Simulation summary

Q: What does transition-state theory on optB88-vdW//r2SCAN+rVV10 give for bis(diethylamino)silane adsorbed on bare W(110) (1.13 nm² cell) (remark: not checked against measurements; crowded by its periodic images)?
A: The Arrhenius activation energy for molecular desorption (250 °C) is 3.38 eV, the decadic logarithm of the molecular desorption rate constant in s⁻¹ at 150 °C is -19.5, the decadic logarithm of the molecular desorption rate constant in s⁻¹ at 250 °C is -11.8, the decadic logarithm of the molecular desorption rate constant in s⁻¹ at 350 °C is -6.6 and the decadic logarithm of the molecular desorption rate constant in s⁻¹ at 450 °C is -2.8.

Task: estimate the transition-state theory on optB88-vdW//r2SCAN+rVV10 result for MoCl5 adsorbed on a full inhibitor layer of (dimethylamino)trimethylsilane (bound by SiMe3(NMe2) → SiC3H9* + C2H6N*; 0.7 per nm²) on dried amorphous SiO2 surface exposing strained Si sites (free OH density 1.4 nm⁻²) (supercell area of 1.45 nm²) (remark: not checked against measurements; one patch of a glass that a learned potential made; the slab has a lower form; with estimated vibrations).
Answer: Arrhenius activation energy for molecular desorption (400 °C) 0.98 eV, decadic logarithm of the molecular desorption rate constant in s⁻¹ at 250 °C 7.0, decadic logarithm of the molecular desorption rate constant in s⁻¹ at 400 °C 9.2 and decadic logarithm of the molecular desorption rate constant in s⁻¹ at 550 °C 10.5

Q: What does transition-state theory on optB88-vdW//r2SCAN+rVV10 give for RuO4 adsorbed on a full inhibitor layer of 1,2,4-triazole (bound by triazole + NH2* → C2H2N3* + NH3; 3.4 per nm²) on amorphous Si3N4, surface groups: 4.3 NH2/nm² + 4.3 NH/nm² (supercell area of 1.16 nm²) (remark: not checked against measurements; one patch of a glass that a learned potential made; the slab has a lower form; with estimated vibrations)?
A: The Arrhenius activation energy for molecular desorption (250 °C) is 0.57 eV, the decadic logarithm of the molecular desorption rate constant in s⁻¹ at 150 °C is 8.6, the decadic logarithm of the molecular desorption rate constant in s⁻¹ at 250 °C is 9.9 and the decadic logarithm of the molecular desorption rate constant in s⁻¹ at 350 °C is 10.8.

Task: estimate the transition-state theory on optB88-vdW//r2SCAN+rVV10 result for (1-ethyl-1,4-cyclohexadiene)(ethylbenzene)ruthenium adsorbed on a full inhibitor layer of butanethiol (bound by BuSH → C4H9S* + ½ H2; 5.7 per nm²), less one molecule per cell, on bare Ru(0001) (1.57 nm² cell) (remark: not checked against measurements; with estimated vibrations).
Answer: Arrhenius activation energy for molecular desorption (250 °C) 0.95 eV, decadic logarithm of the molecular desorption rate constant in s⁻¹ at 150 °C 7.8, decadic logarithm of the molecular desorption rate constant in s⁻¹ at 250 °C 10.0 and decadic logarithm of the molecular desorption rate constant in s⁻¹ at 350 °C 11.4

Task: estimate the transition-state theory on optB88-vdW//r2SCAN+rVV10 result for MoO2Cl2 adsorbed on a full inhibitor layer of hexanethiol (bound by HexSH → C6H13* + S* + ½ H2; 2.6 per nm²) on clean Mo(110) (supercell area of 1.54 nm²) (remark: not checked against measurements; the inhibitors move aside, over an unknown barrier; with estimated vibrations).
Answer: Arrhenius activation energy for molecular desorption (400 °C) 2.17 eV, decadic logarithm of the molecular desorption rate constant in s⁻¹ at 250 °C -2.7, decadic logarithm of the molecular desorption rate constant in s⁻¹ at 400 °C 2.0 and decadic logarithm of the molecular desorption rate constant in s⁻¹ at 550 °C 4.9

Task: estimate the transition-state theory on r2SCAN+rVV10 result for H2O adsorbed on a full inhibitor layer of bis(dimethylamino)dimethylsilane (bound by SiMe2(NMe2)2 + H* → SiC4H12N* + C2H7N; 1.8 per nm²) on a-Al2O3 (7.2 OH/nm²) (supercell area of 1.11 nm²) (remark: this method missed its lab check on layers' densities and losses; one patch of a glass that a learned potential made; the slab has a lower form).
Answer: Arrhenius activation energy for molecular desorption (250 °C) 0.77 eV, base-10 logarithm of the Arrhenius A factor for non-dissociative desorption in s⁻¹ at 250 °C 16.9, decadic logarithm of the molecular desorption rate constant in s⁻¹ at 150 °C 7.7, decadic logarithm of the molecular desorption rate constant in s⁻¹ at 250 °C 9.5, decadic logarithm of the molecular desorption rate constant in s⁻¹ at 350 °C 10.7 and decadic logarithm of the molecular desorption rate constant in s⁻¹ at 450 °C 11.5

Task: estimate the transition-state theory on rev-vdW-DF2//r2SCAN+rVV10 result for tricarbonyl(trimethylenemethane)ruthenium adsorbed on a full inhibitor layer of (dimethylamino)trimethylsilane (bound by SiMe3(NMe2) + H* → SiC3H9* + C2H7N; 2.5 per nm²), less one molecule per cell, on a-HfO2 (6.7 OH/nm²) (supercell area of 1.19 nm²) (remark: not checked against measurements; one patch of a glass that a learned potential made; with estimated vibrations).
Answer: Arrhenius activation energy for molecular desorption (250 °C) 0.55 eV, decadic logarithm of the molecular desorption rate constant in s⁻¹ at 150 °C 11.0, decadic logarithm of the molecular desorption rate constant in s⁻¹ at 250 °C 12.3 and decadic logarithm of the molecular desorption rate constant in s⁻¹ at 350 °C 13.1

Task: estimate the transition-state theory on optB88-vdW//r2SCAN+rVV10 result for HfCl4 adsorbed on a full inhibitor layer of butylphosphonic acid (bound by BuPO3H2 → PC4H10O3* + ½ H2; 5.6 per nm²), less one molecule per cell, on bare TiN(100) (1.78 nm² cell) (remark: not checked against measurements; with estimated vibrations).
Answer: Arrhenius activation energy for molecular desorption (250 °C) 0.51 eV, decadic logarithm of the molecular desorption rate constant in s⁻¹ at 150 °C 10.4, decadic logarithm of the molecular desorption rate constant in s⁻¹ at 250 °C 11.6 and decadic logarithm of the molecular desorption rate constant in s⁻¹ at 350 °C 12.3